Within transition-state theory on r2SCAN-D4//PBE0-D3(BJ), the gas-phase reaction MgEt2 + NH3 → MgEt(NH2) + C2H6 (remark: not checked against measurements; the barrier from the reactants' complex may be much higher) is found to have a decadic logarithm of the rate per molecule (s⁻¹) at T = 200 °C with 100 Pa of the co-reactant of 4.1, a decadic logarithm of the rate per molecule (s⁻¹) at T = 300 °C with 100 Pa of the co-reactant of 3.9 and a decadic logarithm of the rate per molecule (s⁻¹) at T = 400 °C with 100 Pa of the co-reactant of 3.7.